DFT results

Ge2TeS (P21/m, no. 11) by HSE06 -> theoretical least direct gap 1.13 eV, theoretical band gap with spin-orbit coupling 0.83 eV, theoretical least direct gap with spin-orbit coupling 1.10 eV
Nb4Mn2In5 (P2/m, no. 10) by r2SCAN -> largest spin moment within a sphere 1.83 μB